Calculated properties

hybrid DFT (HSE06) gives monoclinic Ba3Cu6Si2Ge (No. 12) an electronic DOS in a window of about ±0.4 eV centered on the Fermi energy of 0.306 states/eV per atom and a mixing enthalpy with respect to R-3m BaCu2Si and R-3m BaCu2Ge of 0.772 meV per atom. DFT (r2SCAN) gives a neutral hafnium monovacancy in tetragonal HfZr4Ag (No. 123) (24 atoms per supercell) an electronic DOS in a window of about ±0.4 eV centered on the Fermi energy of 1.064 states/eV per atom. DFT (PBEsol) gives tetragonal CrPt6Au (No. 123) an electronic DOS in a window of about ±0.4 eV centered on the Fermi energy of 1.095 states/eV per atom, a spin polarization around the Fermi energy of 31.38 % and a maximum site-projected spin moment of 2.172 Bohr magnetons. hybrid DFT (HSE06) predicts that YZr3N4 (Cmmm) has an electronic DOS in a window of about ±0.4 eV centered on the Fermi energy of 0.237 states/eV per atom. WC gives cubic Ta6RhNi (No. 200) an electronic DOS in a window of about ±0.4 eV centered on the Fermi energy of 0.774 states/eV per atom. DFT (r2SCAN) gives Cr substituting for Fe (site 2 of 2) in MnFe6Ge (P-6m2) (1 in 18) (remark: doubtful) an electronic DOS in a window of about ±0.4 eV centered on the Fermi energy of 0.668 states/eV per atom, a spin polarization around the Fermi energy of -51.90 %, a M_tot per cell of 54.38 Bohr magnetons and a maximum site-projected spin moment of 3.792 Bohr magnetons. hybrid DFT (HSE06) gives tetragonal Ti3Si2 (No. 127) an electronic DOS in a window of about ±0.4 eV centered on the Fermi energy of 0.551 states/eV per atom. hybrid DFT (HSE06) predicts that a nickel-for-cobalt substitution in cubic Ir7Co (No. 225) (1 out of 4) has an electronic DOS in a window of about ±0.4 eV centered on the Fermi energy of 0.557 states/eV per atom, a spin polarization around the Fermi energy of -11.55 %, a M_tot per cell of 12.05 Bohr magnetons and a maximum site-projected spin moment of 2.442 Bohr magnetons.